DFT (PBEsol) predicts that TiO2 [P3121] (+2.4% biaxial strain in the (0001) plane) has an ε⊥ (normal to the (0001) plane) of -3.195 %.
DFT (PBE) gives delta-WN [P-6m2, hexagonal] (+2% (0001) biaxial strain) an ε⊥ (normal to the (0001) plane) of -1.537 %.
DFT (PBEsol) gives Ga6AlP3As4 [R3m, rhombohedral] (+2% (0001) biaxial strain) an ε⊥ (normal to the (0001) plane) of -0.897 %.
DFT (PBEsol) predicts that InAl2N3 [P3m1, trigonal] (-4.5% (0001) biaxial strain) has an ε⊥ (normal to the (0001) plane) of 2.114 %.
DFT (PBE) predicts that TaNbC2 [P-6m2] (-1.5% biaxial strain in the (0001) plane) has an ε⊥ (normal to the (0001) plane) of 0.547 %.
DFT (r2SCAN) gives TaW2N3 [R32, rhombohedral] (+2% (0001) biaxial strain) an ε⊥ (normal to the (0001) plane) of -1.317 %.
DFT (PBEsol) predicts that CdZn3O4 [R3m, rhombohedral] (+0.75% (0001) biaxial strain) has an ε⊥ (normal to the (0001) plane) of -0.641 %.
DFT (PBEsol) predicts that Fe2PdMn [P3m1, trigonal] (+1% (0001) biaxial strain) (remark: not the ground state; doubtful) has an ε⊥ (normal to the (0001) plane) of -0.550 %.
DFT (PBEsol) predicts that LaN3O6 [R3m, rhombohedral] (-3.6% (0001) biaxial strain) has an ε⊥ (normal to the (0001) plane) of 2.956 %.
DFT (PBEsol) predicts that GaAlP2 [R3m, rhombohedral] (-1.2% (0001) biaxial strain) has an ε⊥ (normal to the (0001) plane) of 0.627 %.
DFT (PBEsol) predicts that Co3Ni4Cu3 [P3m1, trigonal] (-2% (0001) biaxial strain) has an ε⊥ (normal to the (0001) plane) of 1.268 %.
DFT (PBEsol) predicts that Zr2TaNb2N5 [R3m, rhombohedral] (-2.25% (0001) biaxial strain) has an ε⊥ (normal to the (0001) plane) of 2.595 %.